Calculated properties

1. alpha-ZnP₂O₆, point defect Li_Zn, defect formation energy minimized over growth conditions: r²SCAN with HSE06 band edges (remark: further charges may be stable) formation energy with Fermi level in mid gap -0.47 eV